Calculated properties

HISS run on H_i near the a-Al2O3/a-In3GaZn2O8 interface, 2.1 Å from interface 1 in a-In3GaZn2O8, bonded to 1 O for q = +1 and to 1 In + 1 Zn for q = -1 (remark: one site in one model; shallow levels aren't counted; includes a wider rearrangement of the stack) finished: most stable charge state over the full E_F range of the a-In3GaZn2O8 bandgap = 1 e
TASK run on Ge on In's site near the interface of amorphous HfO2 on amorphous In3GaZn2O8, 3.3 Å into the amorphous In3GaZn2O8 from interface 1 (remark: one site in one model; shallow levels aren't counted) finished: most stable charge state over the full E_F range of the a-In3GaZn2O8 bandgap = 1 e